First-principles data

At the mBEEF level, arsenic replacing antimony in Pd₂ZrSb in P6₃/mmc, #194 (site fraction 1/8) (remark: doubtful: it includes the strain energy of another functional's geometry) shows a ΔE_sub of 0.35 eV.
At the PET-OMAD-S (machine-learned potential) level, Hf substituting for Ca in CaRh2Ge2 in I4/mmm (1 in 5) shows a ΔE_sub of 1.22 eV.
According to BLYP, barium replacing potassium (site 2 of 2) in BiInK₂Cl₆ in R3, #146 (site fraction 1/8) (remark: doubtful: it includes the strain energy of another functional's geometry) has a ΔE_sub of -0.67 eV.
At the r2SCAN+rVV10 level, oxygen replacing nitrogen (next to 1 Al and 3 Ga) in ordered Ga₀.₅Al₀.₅N in R3m, #160 (site fraction 1/16) shows a ΔE_sub of -0.50 eV.